rev-vdW-DF2 gives P/Ni2Al3(10-11) adlayer system with atomic P on the Al termination (slab area 1.21 × 10⁻¹⁴ cm² per cell) a work function (10.8 per nm²) of 5.28 eV, a mean Bader charge per adsorbate (10.8 per nm²) of -0.86 e, a work function (12.4 per nm²) of 5.16 eV, a mean Bader charge per adsorbate (12.4 per nm²) of -0.68 e, a work function (13.2 per nm²) of 5.18 eV and a mean Bader charge per adsorbate (13.2 per nm²) of -0.71 e.

RPBE//r²SCAN+rVV10 gives initially bare Si-Co-Si-trilayer-terminated CoSi2(111) after adsorption of 16.4 Br per nm² (periodic surface cell, 1.10 nm² in area) (remark: a rebuilt layer, which a real surface needn't reach; r2SCAN+rVV10's magnetism here may be an artefact) a work function of 4.86 eV and a change in work function from the unmodified surface of -0.19 eV.

r²SCAN+rVV10 gives initially bare Ag(111), after adsorbing 13.9 S per nm² (0.86 nm² cell) (remark: a rebuilt layer, which a real surface needn't reach; this method missed its lab check on level shifts) a work function of 5.38 eV and a change in work function from the unmodified surface of 0.87 eV.

RPBE on rescaled r²SCAN geometries predicts that a freestanding 1.1 nm (100) film of Al2Cu (I4/mcm, no. 140) (11 atomic layers, Al termination on both faces, as-cut d_12 = 1.09 Å to the subsurface Al layer, ordered O overlayer on the top face, coverage 3.5 atoms nm⁻²) (remark: this method missed its lab check on elements' work functions; partly reconstructed from the ideal cut) has a work function (mean of the top and bottom faces) of 4.31 eV.

r²SCAN+rVV10 predicts that ruthenium (10-10) surface, bare before adsorption, with 4.4 × 10¹⁴ Cl atoms/cm² adsorbed (periodic surface cell, 0.92 nm² in area) (remark: its electronic state is in doubt; r2SCAN+rVV10's magnetism here may be an artefact; this method missed its lab check on level shifts) has a work function of 5.47 eV and a change in work function from the unmodified surface of 0.61 eV.

DFT (PBEsol) predicts that a free-standing 1.8 nm thick (111) film of Ni (Fm-3m) (9 atomic layers) (remark: this method missed its lab check on elements' work functions) has a work function of 5.21 eV.

r2SCAN meta-GGA gives a freestanding [110]-oriented nanowire, 2.3 nm in diameter, of Au (Fm-3m, no. 225) (69-atom repeat unit) (remark: this method missed its lab check on elements' work functions) a work function of 5.11 eV.

PBEsol on rescaled r²SCAN geometries gives a free-standing 0.84 nm thick (11-20) film of Pd2Al3 (P-3m1) (4 atomic layers) (remark: this method missed its lab check on elements' work functions) a work function of 4.73 eV.

r2SCAN meta-GGA gives a free-standing 2.23 nm thick (100) film of TaC (Fm-3m) (10 atomic layers) (remark: this method missed its lab check on elements' work functions) a work function of 3.63 eV.

r²SCAN+rVV10 gives W(110), with half a layer of O in threefold hollows (2×1), after adsorbing 14.2 F per nm² (1.13 nm² cell) (remark: a rebuilt layer, which a real surface needn't reach; this method missed its lab check on level shifts) a work function of 6.33 eV and a change in work function from the unmodified surface of 1.20 eV.

RPBE on rescaled r²SCAN geometries gives a freestanding 1.28 nm (100) film of NiSi (Pnma, no. 62) (slab of 20 atomic layers cleaved to leave Si 0.87 Å above the underlying Ni plane on each face, upper face carrying an ordered array of 5.4 H adatoms per nm²) (remark: this method missed its lab check on elements' work functions) a work function (mean of the top and bottom faces) of 4.75 eV.

RPBE on rescaled r²SCAN geometries predicts that a freestanding [100]-oriented nanowire, 0.99 nm in diameter, of TaN (Fm-3m, no. 225) (32 atoms per unit cell, composition Ta16N16) (remark: this method missed its lab check on elements' work functions) has a work function of 3.16 eV.

rev-vdW-DF2 gives an adlayer of HfCp on Si-terminated HfSi(210) (axes b < c < a) (slab area 2.14 × 10⁻¹⁴ cm² per cell) a work function (4.2 per nm²) of 3.13 eV, a mean Bader charge per adsorbate (4.2 per nm²) of 0.29 e, a work function (4.7 per nm²) of 3.14 eV and a mean Bader charge per adsorbate (4.7 per nm²) of 0.25 e.

PBEsol on rescaled r²SCAN geometries gives a free-standing 0.48 nm thick (110) film of ScAl (Pm-3m) (2 atomic layers) (remark: this method missed its lab check on elements' work functions) a work function of 3.40 eV.

PBEsol on rescaled r²SCAN geometries gives a freestanding 1.07 nm (100) film of Cu (Fm-3m, no. 225) (6 atomic layers thick, top surface covered by an ordered chlorine overlayer at 7.8 atoms nm⁻²) (remark: this method missed its lab check on elements' work functions) a work function (mean of the top and bottom faces) of 4.95 eV.

rev-vdW-DF2 predicts that an adlayer of atomic Al on Al-terminated D023-ZrAl3(110) (slab area 1.47 × 10⁻¹⁴ cm² per cell) (remark: lies above a mixture of thinner and denser layers in rev-vdW-DF2) has a work function (4.1 per nm²) of 4.36 eV, a mean Bader charge per adsorbate (4.1 per nm²) of -0.01 e, a work function (6.1 per nm²) of 4.32 eV, a work function (8.2 per nm²) of 4.12 eV, a mean Bader charge per adsorbate (8.2 per nm²) of 0.03 e and a work function (10.2 per nm²) of 4.34 eV.

r²SCAN+rVV10 gives initially bare Rh(111), after adsorbing 12.1 I per nm² (0.75 nm² cell) (remark: a rebuilt layer, which a real surface needn't reach; r2SCAN+rVV10's magnetism here may be an artefact; this method missed its lab check on level shifts) a work function of 6.05 eV and a change in work function from the unmodified surface of 0.81 eV.

r2SCAN meta-GGA gives a freestanding 1.86 nm (110) film of CoSi (P213, no. 198) (36-atomic-layer slab, Si-terminated on both sides, each cut 0.58 Å above the next Co/Si layer) (remark: this method missed its lab check on elements' work functions; magnetic here, unlike the bulk, perhaps spuriously) a work function of 5.04 eV.

PBEsol on rescaled r²SCAN geometries gives a freestanding 3.12 nm (001) film of WSi2 (I4/mmm, no. 139) (24 atomic layers, Si termination top and bottom, bulk-truncated d_12(Si–W) = 1.29 Å) (remark: this method missed its lab check on elements' work functions) a work function of 4.53 eV.

RPBE//r²SCAN+rVV10 gives a rearranged form of bare C54-TiSi2(001), after adsorbing 0.6 S per nm² (1.57 nm² cell) (remark: a rebuilt layer, which a real surface needn't reach) a work function of 4.33 eV and a change in work function from the unmodified surface of 0.03 eV.

r2SCAN meta-GGA gives a freestanding 4.02 nm (0001) film of Re (P63/mmc, no. 194) (number of atomic layers N = 18) (remark: this method missed its lab check on elements' work functions) a work function of 4.96 eV.

r2SCAN meta-GGA gives a free-standing 0.45 nm diameter [10-10] nanowire of TaSi2 (P6222) (9 atoms per repeat, as Ta3Si6) (remark: this method missed its lab check on elements' work functions; partly reconstructed from the ideal cut) a work function of 4.51 eV.